1. Al2ZnP4H4 (space group I-4, No. 82): a search for surface states (r2SCAN) (remark: a learned potential puts a cut that couldn't be used 0.06 J/m² lower) computed energy range of the band gap covered by surface states 0.47 eV, computed energy by which filled surface states extend into the bandgap 0.47 eV, computed in-gap extent of unoccupied surface states below the bulk CBM 0.00 eV
2. Zr6KSe8 (space group P-3, No. 147): DFT (r2SCAN) magnetization M 0.0 μ_B/atom